At the harmonic transition-state theory on rev-vdW-DF2 level, the surface step CH₃C(C)C(CH₃)CHO* + O* → CH₃C(C)C(CH₃)CO* + OH* on the (101̄5) face of ruthenium (remark: this method missed its lab check on barriers) shows a log10(k_f/s⁻¹) at 200 °C, per site at unit coverages of -5.8, a log10(k_f/s⁻¹) at 300 °C, per site at unit coverages of -2.5, a log10(k_f/s⁻¹) at 400 °C, per site at unit coverages of -0.1 and a log₁₀(k_−1/s⁻¹), reverse step, per site with θ = 1 for each reacting adsorbate, T = 300 °C of -3.3.
According to harmonic transition-state theory on RPBE//rev-vdW-DF2, the surface step CH₃C* + O* → CH₂C* + OH* on the (111) face of molybdenum has a log10(k_f/s⁻¹) at 200 °C, per site at unit coverages of 4.8, a log10(k_f/s⁻¹) at 300 °C, per site at unit coverages of 6.2, a log10(k_f/s⁻¹) at 400 °C, per site at unit coverages of 7.1 and a log₁₀(k_−1/s⁻¹), reverse step, per site with θ = 1 for each reacting adsorbate, T = 300 °C of 6.8.